First-principles data

hydroxylated monoclinic HfO2(-111), with 2.3 terminal OH and 2.3 bridging OH per nm², reaction O-[C3H9Si]* + MoO2Cl2 → O-MoO2Cl* + [C3H9Si]Cl at a full inhibitor layer of (dimethylamino)trimethylsilane (bound by SiMe3(NMe2) + H* → SiC3H9* + C2H7N; 3.1 per nm²), 1.31 nm² cell
functional: r2SCAN+rVV10
remark: an unconfirmed saddle
q$_B$(reacting O, TS) from Bader charge analysis: -1.24 e
q$_B$(reacting Si, TS) from Bader charge analysis: 2.96 e
q$_B$(reacting Mo, TS) from Bader charge analysis: 2.59 e
q$_B$(reacting Cl, TS) from Bader charge analysis: -0.65 e